First-principles data

InGaNAs (P3m1) ((11-20) plane strained biaxially by +1%) was studied in r2SCAN, where its density of states within about 0.2 eV of the Fermi level equals 0.085 states/eV per atom, its energy relative to the unstrained cell equals 2.080 meV/atom and its mean in-plane stress, positive in tension equals 1.762 GPa.

W2MoGe3Si3 (I4mm) ((001)-plane biaxial strain: +2%, cell clamped out of plane) was studied in PBEsol (remark: doubtful: the average over energy may be far from the value at the Fermi level itself, and can even change the other way), where its density of states within about 0.2 eV of the Fermi level equals 0.170 states/eV per atom.

TiHfCN (P4/mmm) ((001) plane strained biaxially by -1%) was studied in PBE, where its density of states within about 0.2 eV of the Fermi level equals 0.310 states/eV per atom, its mean Fermi velocity equals 6.432 10⁵ m/s, its energy relative to the unstrained cell equals 4.158 meV/atom and its mean in-plane stress, positive in tension equals -6.102 GPa.

Within rev-vdW-DF2, SiAl (Cmmm) is found to have a density of states within about 0.2 eV of the Fermi level of 0.412 states/eV per atom and a mean Fermi velocity of 13.84 10⁵ m/s.